First-principles data

crystal, functional, remark, "desorption rate constant at 200 °C, log10(k/s⁻¹)", "desorption rate constant at 300 °C, log10(k/s⁻¹)", "desorption rate constant at 400 °C, log10(k/s⁻¹)"
BH2N(CH3)2 adsorbate on Mo(110), detailed balance with unit sticking on rev-vdW-DF2, this method missed its lab check on binding energies, -8.4, -3.8, -0.6